* C3H5N3S (No. 14): r2SCAN+rVV10 electron band mass 4.80 m_0
* CsIrHBr6 (P1): r2SCAN+rVV10 shifted to the HSE06 gap refractive index at 589 nm in a direction 27° from the a axis 1.14, refractive index at 589 nm at 15° to the c axis 1.82, refractive index for 589 nm light polarised at an angle of 16° to the b-axis 1.90
* Y5As4P (No. 87): r2SCAN meta-GGA elastic tensor component C11 180 GPa, elastic tensor component C12 41.1 GPa, elastic tensor component C13 28.2 GPa, elastic tensor component C33 193 GPa, elastic tensor component C44 46.1 GPa, elastic tensor component C66 59.1 GPa
* PdP3 (No. 204): r2SCAN meta-GGA bulk modulus K 115 GPa
* Pt2Ag2Au3 (No. 12): r2SCAN meta-GGA real part of the relative permittivity at 633 nm -8.6, imaginary part of the dielectric function at 633 nm 17
* K2AgVCl6 (C2/m): r2SCAN+U+rVV10 average net Bader charge per K atom 0.88 e, average net Bader charge per Ag atom 0.59 e, average net Bader charge per V atom 1.77 e, average net Bader charge per Cl atom -0.69 e
* HoRhZn (Pnma): r2SCAN meta-GGA ε_2^inter(0.5 eV) 70, ε_2^inter(0.75 eV) 39, ε_2^inter(1 eV) 36, ε_2^inter(1.25 eV) 29, ε_2^inter(1.5 eV) 25, ε_2^inter(2 eV) 22
* CsAcS2 (No. 166): r2SCAN+rVV10 E_hull 0.0 meV atom⁻¹, cohesive energy 4.88 eV/atom, crystal density 5.09 g cm⁻³, ΔH_f (incl. SOC) -2.189 eV/atom
* BaGa2 (Imma): r2SCAN meta-GGA volume 26 Å³ per atom
* ScCmO4 (No. 123): r2SCAN meta-GGA volume 12 Å³ per atom
* A15 Mo3Sn: r2SCAN meta-GGA bulk modulus K 230 GPa
* BaCuMg2Se4 (No. 63): r2SCAN meta-GGA colour parameter L* 43, CIELAB a* (+ red, − green) 5, b* value -10, C*_ab 11